First-principles data

Task: estimate the LAK result for monoclinic BiNa₂S₂ScSe₂ [P2/m, #10] (+1.5% biaxial strain in (001), no Poisson relaxation) (remark: doubtful).
Answer: me* 0.90 m₀

Q: What does r²SCAN+rVV10 give for monoclinic Pb₃Se₂Sn₃Te₄ [Cm, #8]?
A: The D_calc is 7.280 g/cm3, the average nearest-neighbor distance is 3.084 Å, the a-axis length is 23.15 Å, the b is 4.458 Å, the lattice parameter c is 7.719 Å and the interaxial angle β in the conventional cell is 109.5 deg.

Task: estimate the LDA result for orthorhombic AuPt [Cmmm, #65].
Answer: mean density of states in a window of roughly ±0.4 eV centred on EF 0.635 states/eV per atom

Q: What does PBEsol give for tetragonal InNNd₂O₃ [I4mm, #107]?
A: The formation enthalpy is -2.12 eV per atom.

Q: What does DD-PBE0 give for orthorhombic N₃Sr₃V [Cmcm, #63] (fixed Sr₃NbN₃ cell)?
A: The computed minimum direct band gap is 1.910 eV.

Task: estimate the HSE06 result for CuMg3O4 [R-3m].
Answer: computed bandgap 0.00 eV

Q: What does LDA give for monoclinic Ag₃Cu₃In₂Sn₂ [Pm, #6]?
A: The formation enthalpy is 0.08 eV per atom.

Q: What does rev-vdW-DF2 give for Pb2Se3 [R-3c]?
A: The cell volume per atom is 31.2 Å³ per atom.